First-principles data

We ran r2SCAN+U+V (U and V by linear response) on CoMnF6 in P-1 (element: Co) and found that its maximum local magnetic moment (r2SCAN+U+V) is 3.30 μB.